First-principles data

Formula & Space group & Case & Method & Formation energy from the elements [eV atom⁻¹] & measured \\
\hline
Ag8InAs7Se16 & P-1 & no spin & r2SCANh & -0.1 & - \\
hexagonal GaO3Y & P6_3cm & - & HSEsol & -2.9 & - \\
Nb2Ni21B6 & Fm-3m & no spin & r²SCAN & -0.3 & - \\
N4ScZr4 & I4/m & - & r²SCAN & -1.8 & - \\
Pd5ScTe & P4/mmm & - & r²SCAN & -0.6 & - \\
VSb2 (vanadium diantimonide) & I4/mcm & - & r²SCAN & -0.1 & - \\
ordered Cd0.25Zn0.75S & I-42m & - & HSE06+D3 & -0.9 & - \\
CaGeLi2Se4 & I-42m & - & HSE06+D3 & -1.3 & - \\
Rb2ZnGeTe4 & I-42m & - & r2SCAN+rVV10 & -0.7 & - \\
Ca2Mn3O8 & C2/m & - & r²SCAN & -2.5 & - \\
F2N5PS3 & R3m & - & r2SCAN+rVV10 & -0.2 & - \\
C40 vanadium disilicide & P6_422 & - & r²SCAN & -0.5 & formation enthalpy -0.434 eV/atom (298 K) \\